lithium magnesium telluride Li4MgTe3 (R-3m) | r2SCAN+rVV10 | bulk modulus K: 34 GPa
ordered In2Te3.5Se1.5 (Pm) | r2SCAN+rVV10 | bulk modulus K: 20 GPa